{"compound": "unmodified cobalt (0001)", "system": "ordered monolayer of the amine C6H7N (R-NH2 → RNH2*, R = phenyl), grafting density 3.17 molecules/nm², 1 per simulation cell", "method": "r2SCAN+rVV10 on rev-vdW-DF2 geometries", "remark": "not checked against measurements", "ΔE_rxn per molecule (vs uncoated surface + gas, negative if favourable) [eV]": -1.17, "work function Φ of the uncoated substrate [eV]": 5.10}
{"compound": "Ru", "space_group": "P63/mmc", "system": "free-standing 1.88 nm thick (10-10) film, 16 atomic layers, both faces Ru-terminated and cut 0.78 Å above the next layer", "method": "RPBE on rescaled r2SCAN geometries", "remark": "this method missed its lab check on elements' work functions", "work function [eV]": 4.60}
{"compound": "bare Mo(110) slab", "system": "tetrakis(dimethylamido)molybdenum adsorbed on a full inhibitor layer of (dimethylamino)trimethylsilane (bound by SiMe3(NMe2) → SiC5H14N* + ½ H2; 2.0 per nm²), less one molecule per cell,, lateral cell area: 1.54 nm²", "method": "optB88-vdW//r2SCAN+rVV10", "remark": "not checked against measurements", "molecular E_ads, negative for exothermic adsorption [eV]": -2.81}
{"compound": "reaction 1/2 [RhCl(CO)2]2(g) + 1/2 HCOOH(g) → Rh(s) + 1/2 CO2(g) + 2 CO(g) + HCl(g)", "method": "optB88-vdW//rev-vdW-DF2", "remark": "this method missed its lab check, putting depositions too far uphill", "ΔE_elec of reaction [eV]": 1.61, "reaction free energy at 200 °C with each gas at 1 bar [eV]": -0.21, "reaction free energy at 300 °C with each gas at 1 bar [eV]": -0.55, "reaction free energy at 400 °C with each gas at 1 bar [eV]": -0.88}
{"compound": "gas-phase dissociative electron attachment e⁻ + SiMeBr2 → SiMeBr + Br⁻", "method": "PBE0-D3(BJ)//ωB97X-D3(BJ)", "remark": "not checked against measurements", "minimum energy thermochemically required for the reaction at 0 K [eV]": -0.40}
{"compound": "reaction CF3OH(g) → CF2OH(g) + F(g)", "system": "parent molecule: trifluoromethanol", "method": "CCSD(T)//ωB97X-D3(BJ)", "remark": "not checked against measurements", "BDE(0 K) [eV]": 5.47}
{"compound": "4H-SiC", "system": "silver in an interstitial position, total magnetic moment 0 μB for q = +1 and 1 μB for q = 0", "method": "r2SCAN meta-GGA", "remark": "one charge is never the lowest (negative U); this method missed its lab check", "charge-state transition level (+/0) referenced to the VBM [eV]": 1.92, "charge-state transition level (+/0) under the CBM [eV]": 0.69}
{"compound": "OH-terminated amorphous SiO2 (4.1 OH nm⁻²)", "system": "band of the antisymmetric C-H stretch of CH3 bonded to Si (4 modes per cell) at the reacting site before the step O-H* + O-SiMe2(NMe2)* → (O)2SiMe2* + HNMe2 (earlier: SiMe2(NMe2)2 binds at O-H and loses NMe2 as HNMe2), lateral cell size 1.5 nm²", "method": "rev-vdW-DF2", "remark": "such values missed their lab check in r2SCAN+rVV10; one small patch, and a learned potential made the glass", "intensity-weighted average harmonic wavenumber [cm⁻¹]": 3018}
{"compound": "an O vacancy in amorphous In-Ga-Zn oxide (In:Ga:Zn = 3:2:1)", "system": "mean over samples", "method": "HSE06 hybrid DFT", "remark": "a learned potential made the glass; not checked against measurements; the RPA puts such levels lower in energy", "thermodynamic (+2/0) level measured downwards from the conduction band minimum, with the site optimized separately for each charge state [eV]": -0.19}
{"compound": "CH2C(C)CH2 on Al-terminated θ-CuAl2(001)", "method": "rev-vdW-DF2", "remark": "this method missed its lab check; the surface itself rearranges", "formation energy ΔEf with respect to gaseous CH4 and H2 [eV]": 3.89}
{"compound": "hydroxylated m-HfO2(-111) slab with 2.3 singly coordinated and 2.3 bridge-bonded OH groups per nm² of surface", "system": "C atom (bonded to 2 H, C and Ru; one of 2 alike) of intact adsorbed tricarbonyl(2,3-dimethylbutadiene)ruthenium, surface coverage 0.76 nm⁻²", "method": "r2SCAN ΔSCF on r2SCAN+rVV10 geometries", "remark": "not checked against measurements", "core-level C 1s binding-energy shift (relative to C bonded to 2 H, C and Ru in gaseous Ru(dmbd)(CO)3) [eV]": -0.01, "initial-state part of the C 1s shift (relative to C bonded to 2 H, C and Ru in gaseous Ru(dmbd)(CO)3) [eV]": 0.80, "final-state (screening) part of the C 1s shift (relative to C bonded to 2 H, C and Ru in gaseous Ru(dmbd)(CO)3) [eV]": -0.81}
{"compound": "TiO2 in its rutile form", "system": "(101) film strained 50% of the way to the lattice of IrO2, space group P21/c, the ideal rutile cell's axes, single domain at 0 K and fixed strain", "method": "DFT (PBEsol)", "remark": "the same calculation in r2SCAN+rVV10 missed its lab check; undoped rutile TiO2 comes out much too soft", "large-signal εr (E ⊥ film plane, ±1 MV/cm)": 345, "change in out-of-plane polarization from 0 to 1 MV/cm [μC cm⁻²]": 30.43, "energy stored per unit volume at a through-thickness field of 1 MV/cm [J/cm³]": 10.69}
{"compound": "BN", "space_group": "F-43m", "system": "carbon at the boron position, uncharged, spin moment 1 μB per defect, 1e20 defects per cm³, 300 K, single-mode relaxation time approximation", "method": "r2SCAN + T-matrix and Boltzmann transport", "remark": "this method missed its lab check; leaves out scattering by the defect's spin or reorientation", "cut-off frequency below which phonon modes account for 50% of the lattice heat conduction [THz]": 8.6, "phonon mean free path Λ corresponding to a normalized cumulative thermal conductivity of 50% [nm]": 350}
{"compound": "electron-impact fragmentation of SiOI gas into the cation SiI⁺ and the atomic anion O⁻", "method": "ωB97M-V//ωB97X-D3(BJ)", "remark": "not checked against measurements", "minimum energy thermochemically required for the reaction at 0 K [eV]": 11.23}
{"compound": "cubic InP", "space_group": "F-43m", "system": "tellurium at the phosphorus position", "method": "r2SCAN+rVV10 with HSE06 band edges", "remark": "this method missed its lab check", "highest thermodynamically stable charge state [e]": 1, "lowest stable charge state q [e]": 0.00}
{"compound": "second TS of hydrolytic Si–Ge bond scission by H2O in aqueous SiH(GeH3)F-GeH3 (a molecular model of SiGe)", "system": "3 further explicit waters, in pure water, associative path; at this point: Si-Ge breaks", "method": "B3LYP-D4/C-PCM", "d(Si–Ge) for the bond to the leaving group [angstrom]": 3.473, "imaginary frequency magnitude [cm⁻¹]": 62}